compound	space group	functional	remark	mixing enthalpy with respect to Pbam Cd2SnO4 and Pbam Mg2SnO4 [meV/atom]
ordered Mg0.5Cd1.5SnO4	Pm	DFT-LDA	doubtful: it includes the strain energy of another functional's geometry	13.89
ordered Mg1.5Cd0.5SnO4	Pm	HSE	-	22.54